1. AlCl* dissociation to Al* and Cl* on Al-terminated Al3Ti(110): r²SCAN+rVV10//rev-vdW-DF2 (remark: this method puts whole depositions too far uphill) reaction energy for separately adsorbed reactants and products 0.35 eV
2. the reaction CHCC(O)CHCCC* → CHCC(O)CHC* + C2* on Ir(211): rev-vdW-DF2 (remark: not checked against measurements) reaction energy for separately adsorbed reactants and products -0.69 eV
3. a-Ta2O5 slab with 4.7 surface OH per nm², reaction Hacac → acac* + H* (by O-H scission; Hacac = acetylacetone (enol)), cell footprint 1.27 nm²: HSE06-D3(BJ)//r²SCAN+rVV10 (remark: not checked against measurements; one patch of a glass that a learned potential made; the product is barely a minimum; the slab has a lower form) E(adsorbed products) − E(separated reactants) -1.10 eV
4. surface reaction CH3CHCH(ads) → CH3CCH(ads) + H(ads) on C49-TiSi2(021) with Si termination (lattice parameters a < c < b): RPBE//rev-vdW-DF2 (remark: not checked against measurements) reaction energy for separately adsorbed reactants and products 0.38 eV
5. elementary step Si(CH3)(OH)* + * → CH3* + SiOH* on Mo(110): optB88-vdW//rev-vdW-DF2 (remark: not checked against measurements) reaction energy for separately adsorbed reactants and products -0.37 eV
6. the reaction SiHOC(CF3)(CHC(CF3)(O))* → hfac* + SiH* on Cu(111), hfac: hexafluoroacetylacetonate: rev-vdW-DF2 (remark: not checked against measurements) reaction energy for separately adsorbed reactants and products 0.44 eV
7. the reaction Ti(CH3)(Cp)* → Ti(Cp)* + CH3* on Si-terminated TiSi(210) (axes b < c < a): r²SCAN+rVV10//rev-vdW-DF2 (remark: this method puts whole depositions too far uphill) reaction energy for separately adsorbed reactants and products 0.57 eV
8. clean Si(001)-(2×1) apart from the reaction site, reaction CH3* + H* → CH4(g) (recombinative desorption) at the two atoms of one dimer (Si-CH3 and Ge-H), cell cross-section 2.36 nm² parallel to the surface: r²SCAN+rVV10 (remark: not checked against measurements; other bonds change too; the surface rearranged as it relaxed) energy change of reaction, final state = separated products 1.46 eV, pre-desorption reaction energy (to adsorbed products) 1.27 eV, ΔE_des of the gaseous product 0.19 eV
9. the reaction CHCC(CH)CHC* → CHCCHC* + CHC* on Ru(10-15): rev-vdW-DF2 (remark: not checked against measurements) reaction energy for separately adsorbed reactants and products -0.87 eV
10. H-covered Ge(001)-2×1, reaction H(g) + H* → H2(g) (abstraction by a radical) at a surface Ge atom, 2.56 nm² cell: RPBE//r²SCAN+rVV10 (remark: not checked against measurements) ΔE_rxn from the separated reactants to the separated products -1.62 eV, reaction energy to the adsorbed product state, referenced to the separated reactants, before desorption -1.62 eV, ΔE_des of the gaseous product 0.00 eV
11. splitting of surface-bound SiI2OC(CH3)(CHC(CH3)(O)) into surface-bound acac and SiI2 fragments on the RhSi(011) slab terminated by silicon (structure type MnP, cell edges b < a < c), acac: acetylacetonate: RPBE//rev-vdW-DF2 (remark: not checked against measurements) reaction energy for separately adsorbed reactants and products 0.32 eV
12. amorphous Si3N4 with 4.3 NH2 and 4.3 NH per nm², carrying the product of Ru(chd)(CO)3 → Ru(chd)(CO)2* + CO, reaction Ru(chd)(CO)2* + H2 → Ru(chd)(CO)(H2)* + CO (with the co-reactant's H-H bond parted), cell footprint 1.16 nm²: optB88-vdW//r²SCAN+rVV10 (remark: not checked against measurements; its edge-sharing tetrahedra may be unusually reactive; one patch of a glass that a learned potential made; the slab has a lower form) E(adsorbed products) − E(separated reactants) 1.12 eV, ΔE_rxn (separated reactants → separated products) 1.46 eV, gaseous product desorption energy 0.33 eV
13. amorphous SiO2 with 4.1 OH per nm², reaction C5H15N2OSi* + H* → C5H16N2OSi at a full inhibitor layer of tris(dimethylamino)(methyl)silane (bound by SiMe(NMe2)3 + H* → SiC5H15N2* + C2H7N; 1.4 per nm²), 1.45 nm² cell: ωB97M-V//r²SCAN+rVV10 (remark: r2SCAN+rVV10 missed its lab check on layers' densities and losses; one patch of a glass that a learned potential made; the slab has a lower form) overall reaction energy to the desorbed, non-interacting products 5.04 eV
14. (110) face of silicon capped with hydrogen atoms, reaction H* + H* → H2(g) (recombinative desorption) at two top atoms that surface each other across a trough (Si-H and Si-H), cell cross-section 1.25 nm² parallel to the surface: RPBE//r²SCAN+rVV10 (remark: not checked against measurements) energy change of reaction, final state = separated products 2.05 eV, pre-desorption reaction energy (to adsorbed products) 2.06 eV, ΔE_des of the gaseous product 0.00 eV
15. *CH3CH(CH3)NCHCNCH(CH3)CH3 → *CH3CH(CH3)NCCHNC(CH3)CH3 + *H on the Co/Si-terminated CoSi(100) facet: RPBE//rev-vdW-DF2 (remark: not checked against measurements) reaction energy for separately adsorbed reactants and products 0.67 eV
16. bare (110) face of tungsten, reaction Si(nPr)Cl3 → SiC3H7* + Cl* + Cl* + Cl* (Si(nPr)Cl3 = trichloro(propyl)silane), cell footprint 1.13 nm²: r²SCAN+rVV10 (remark: not checked against measurements) ΔE, separated reactants → adsorbed products, annealed surface -5.73 eV
17. the reaction CH2NCH* → CHNCH* + H* on Al/Co-terminated CoAl(110): RPBE//rev-vdW-DF2 (remark: not checked against measurements) reaction energy for separately adsorbed reactants and products 0.23 eV
18. the reaction AlHBr* → AlBr* + H* on Al-terminated Al3Ta(110): RPBE//rev-vdW-DF2 (remark: this method puts whole depositions too far uphill; the surface itself rearranges) reaction energy for separately adsorbed reactants and products 0.66 eV
19. hydrogen-covered silicon (001)-2×1 surface with a single tin atom in the nearest like top-layer site without a bond to the reaction site, reaction H* + H* → H2(g) (recombinative desorption) at neighbouring atoms of two dimers in one row (Si-H and Si-H), cell cross-section 2.36 nm² parallel to the surface: ωB97M-V//r²SCAN+rVV10 (remark: not checked against measurements) energy change of reaction, final state = separated products 2.72 eV, pre-desorption reaction energy (to adsorbed products) 2.67 eV, ΔE_des of the gaseous product 0.05 eV
20. the reaction BCl3* → BCl2* + Cl* on Rh(211): r²SCAN+rVV10//rev-vdW-DF2 (remark: not checked against measurements; the slab's lower magnetic state isn't used) reaction energy for separately adsorbed reactants and products -1.05 eV
21. the reaction CCCCC* → CCC* + C2* on Ni-terminated δ-Ni2Si(100) (axes b < a < c): r²SCAN+rVV10//rev-vdW-DF2 (remark: not checked against measurements) reaction energy for separately adsorbed reactants and products 0.27 eV
22. amorphous HfO2 with 6.7 OH per nm², reaction O-H* + HfCp(NMe2)3 → O-Hf(C5H5)(NMe2)2* + HNMe2 (HfCp(NMe2)3 = (cyclopentadienyl)tris(dimethylamido)hafnium) at a full inhibitor layer of methanethiol (bound by MeSH + OH* → CH3S* + H2O; 3.3 per nm²), less one molecule per cell,, 1.19 nm² cell: r²SCAN+rVV10 (remark: not checked against measurements; a spectator ligand has slipped on or left its metal; one patch of a glass that a learned potential made) E(adsorbed products) − E(separated reactants) -1.39 eV
23. hydrogenated amorphous silicon carbonitride (SiCN:H) with 39% H (modelled as Si36N22C28H54), reaction Si-N + HCl → Si-Cl + H-N of one molecule with one Si-N bond, at one 1.77 Å bond picked as typical, with the attacked Si bonded to 3 N and 1 C, and the leaving N to 3 Si at angles of 118° and 122° to the bond: rev-vdW-DF2 on r²SCAN+rVV10 geometries (remark: the same calculation in r2SCAN+rVV10 missed its lab check on reaction energies; the glass is a bond-switching model) E(product) − E(empty glass) − E(free molecule) -0.61 eV
24. amorphous Nb2O5, reaction Nb-O + H2O → Nb-OH + H-O of one molecule with one Nb-O bond, at one 3.99 Å bond picked for a low transition state, with the attacked Nb bonded to 6 O, and the leaving O to 2 Nb at angles of 55° and 167° to the bond: r²SCAN+rVV10 (remark: this method missed its lab check on reaction energies; a learned potential made the glass; other bonds change too; the search is unsure in glasses with a metal; the molecule splits at another bond first; the attacked bond doesn't fully break; counted from a lower form of the glass) E(product) − E(empty glass) − E(free molecule) -1.06 eV
25. the reaction MoH(NH3)Cp2* → MoH(NH2)Cp2* + H* on Mo/N-terminated β-Mo2N(001): optB88-vdW//rev-vdW-DF2 (remark: this method puts whole depositions too far uphill) reaction energy for separately adsorbed reactants and products -0.82 eV
26. reaction Sc(MeCp)* → Sc* + (MeCp)* on Al/Sc-terminated Al3Sc(111): r²SCAN+rVV10//rev-vdW-DF2 (remark: this method puts whole depositions too far uphill) reaction energy for separately adsorbed reactants and products 1.56 eV
27. reaction MoOCl4* + Si* → MoOCl3* + SiCl* on Si-terminated hexagonal MoSi2(10-11): RPBE//rev-vdW-DF2 (remark: this method puts whole depositions too far uphill) reaction energy for separately adsorbed reactants and products -0.74 eV
28. reaction Si(CH3)2(N(C(CH3)(NCH3))(CH3))* → Me-amd* + Si(CH3)2* on Ni(111), Me-amd: N,N'-dimethylacetamidinate: optB88-vdW//rev-vdW-DF2 (remark: not checked against measurements) reaction energy for separately adsorbed reactants and products 0.09 eV
29. the reaction Ti(C2H5)I3* → TiI3* + C2H5* on Al-terminated γ-TiAl(110): r²SCAN+rVV10//rev-vdW-DF2 (remark: this method puts whole depositions too far uphill; the slab's lower magnetic state isn't used) reaction energy for separately adsorbed reactants and products 0.21 eV
30. CHOH* → CH* + OH* on Si-terminated CoSi2(111): r²SCAN+rVV10//rev-vdW-DF2 (remark: not checked against measurements) reaction energy for separately adsorbed reactants and products -0.53 eV
31. CH3CCCCH2* dissociation into CH3CC* and CH2C* on the Al/Rh-terminated RhAl(110) surface: optB88-vdW//rev-vdW-DF2 (remark: not checked against measurements) reaction energy for separately adsorbed reactants and products 0.25 eV
32. dissociation of adsorbed CH2N into adsorbed CH2 and N on Co(0001): RPBE//rev-vdW-DF2 (remark: not checked against measurements) reaction energy for separately adsorbed reactants and products 0.38 eV